DFT results

Crystal	Space group	Case	Method	Independent-particle refractive index in the long-wavelength limit	Long-wavelength birefringence in the independent-particle approximation
LaSb3Te7Se2	C2221	gap: HSE06, wavelength: 589, thickness: 50	r2SCAN with independent particles and HSE06's gap, at long wavelengths	4.32	0.488
lanthanum(III) tungstate	P-421m	gap: HSE06, wavelength: 589, thickness: 500	r2SCAN with independent particles and HSE06's gap, at long wavelengths	1.79	0.022
PtSnSe	R3	gap: HSE06, wavelength: 589, thickness: 500	r2SCAN+rVV10 with independent particles and HSE06's gap, at long wavelengths	4.35	0.085